Calculated properties

PBEsol gives a single Hf atom adsorbed on Hf(0001) a nearest-neighbor Hf distance at the lowest-energy site of 2.76 angstrom, a vertical adatom height in the most favourable adsorption site, referenced to the clean surface's outermost atom of 2.12 angstrom and an absolute Hirshfeld spin moment of the adatom at its most stable site of 0.00 μB.